With r²SCAN+SOC, we obtain for the (10-10) surface of Ta2AlC MAX phase (P63/mmc) (8.0 Å film) an electronic density of states near the Fermi level (within about 0.2 eV) of 0.487 states/eV per atom. With vdW-DF-cx, we obtain for a rhombohedral Ta2W3(10-11) slab (R-3m, No. 166) (15.0-Å-thick slab) an electronic density of states near the Fermi level (within about 0.2 eV) of 0.642 states/eV per atom.